Formula  Symmetry  Method  Remark  Kinetic barrier to dissociative adsorption of NH3 gas with the r2SCAN meta-GGA [eV]
(021)-oriented lanthanum monogermanide surface  #63  r2SCAN  on (021), with the saddle 0.06 eV below the gas  0.00